First-principles data

At the CCSD(T)//ωB97X-D3(BJ) level, gaseous AlH(NMe2)2 (name: bis(dimethylamido)hydridoaluminium) shows a vertical ionization energy of 8.05 eV.